Computed values

When a nanosheet of Br4CoCr3S4 is calculated with PBE, the highest spin magnetic moment among all atomic sites is 2.682 Bohr magnetons and the alloy formation energy referenced to the corresponding CrSBr and CoSBr sheets is 25.72 meV/atom.